gaseous ScPhCl2, name: dichloro(phenyl)scandium | ωB97M-V without VV10//ωB97X-D3(BJ) (remark: not checked against measurements) | isotropic static electronic polarizability 19.8 Å3
gaseous AlCl2(iPr-amd), name: dichloro(N,N'-diisopropylacetamidinato)aluminium | ωB97M-V without VV10//ωB97X-D3(BJ) (remark: not checked against measurements) | isotropic static electronic polarizability 24.1 Å3
gaseous Se(NEtMe)2, name: bis(ethylmethylamido)selenium | ωB97M-V without VV10//ωB97X-D3(BJ) (remark: not checked against measurements) | isotropic static electronic polarizability 18.2 Å3
gaseous Se(OH)(OtBu), name: (tert-butoxo)(hydroxo)selenium | ωB97M-V without VV10//ωB97X-D3(BJ) (remark: not checked against measurements) | isotropic static electronic polarizability 13.0 Å3